Ag2 F8 Sb1 (C2/m) by DFT (PBEsol) -> density of states within about 0.4 eV of the Fermi level 0.241 states/eV per atom
Co1 Fe1 Ni6 Pt6 (Cm) by SevenNet-0 (machine-learned potential) -> highest zone-centre vibration of the computed cell 290.4 cm⁻¹, energy of mixing from CoPt3Ni3 and FePt3Ni3 in the R3m structure 3.003 meV/atom
Ca4 Ge1 Sn1 Te6 (C2/m) by MACE-MPA-0 (machine-learned potential) -> shear modulus (Hill average) 24.51 GPa, Young's modulus (Hill average) 60.96 GPa, highest zone-centre vibration of the computed cell 190.9 cm⁻¹, Poisson's ratio (Hill average) 0.243, longitudinal speed of sound in a polycrystal 3.874 km/s, transverse speed of sound in a polycrystal 2.256 km/s
Mo8 W1 (I4/mmm) by DFT (LDA) -> density of states within about 0.4 eV of the Fermi level 0.650 states/eV per atom
Cd2 Te3 Zn1 (P1), neutral Cu interstitial defect (Cu_i), vs. pure elements, 36 atoms/cell by DFT (r2SCAN) -> formation energy 2.26 eV
Ca2 Y1 Zn3, (110)-oriented film, about 8 Å thick, with strontium in place of the outermost calcium by hybrid DFT (HSE06) -> work function 3.13 eV
Ba2 O6 Re1 Zn1 (Fm-3m), La replacing Ba (La_Ba), site fraction 1/8 by DFT (PBEsol) (remark: doubtful: the moment doesn't fit the electron count, so bands are partly filled on this k-mesh) -> calculated widest gap near the Fermi level 1.827 eV, calculated gap between filled and empty levels 0.000 eV
(101)-oriented Cu1 Mg4 Pt5 surface (P4/mmm), 11.6 Å thick layer by DFT (r2SCAN) -> mean distance to the nearest neighbour 2.637 Å, distance between the film's outermost nuclei 10.89 Å, shortest distance between two atoms 2.546 Å
Fe3 Ni2 Pt2 (P-1) by HSE03 -> calculated band gap 0.00 eV
Cu2 Ge1 S3 (Imm2), Pb replacing Ge (Pb_Ge), site fraction 1/5 by DFT (r2SCAN) -> substitution energy 0.57 eV
In2 Mg3 Zn1 (P4/mmm) by DFT (PBEsol) -> density of states within about 0.2 eV of the Fermi level 0.398 states/eV per atom, shear modulus (Hill average) 18.84 GPa, Young's modulus (Hill average) 49.99 GPa, elastic constant C11 79.23 GPa, elastic constant C12 29.98 GPa, elastic constant C13 35.16 GPa
(110)-oriented Fe2 Ir1 surface (C2/m), 7.9 Å thick layer by DFT (r2SCAN) -> mean distance to the nearest neighbour 2.483 Å, distance between the film's outermost nuclei 7.213 Å, shortest distance between two atoms 2.407 Å
Ge1 Sc2 Te1 (R3m), Sb replacing Te (Sb_Te), site fraction 1/7 by r2SCAN+SOC -> density of states within about 0.4 eV of the Fermi level 0.294 states/eV per atom
(100)-oriented Fe5 Ni7 surface (C2/m), 5.3 Å thick layer by MACE-MPA-0 (machine-learned potential) -> surface energy 2.42 J/m2
C5 Si4 Ti1 (Imm2), neutral C vacancy (V_C) (next to 2 Si and 2 Ti), vs. pure elements, 50 atoms/cell by DFT (PBEsol) -> formation energy 1.75 eV
Cd3 Mg2 S5 (R3m), Ag replacing Mg (Ag_Mg) (site 1 of 2), site fraction 1/8 by DFT (r2SCAN) -> net spin moment of the cell 0.999 μB, largest spin moment on one atom 0.188 μB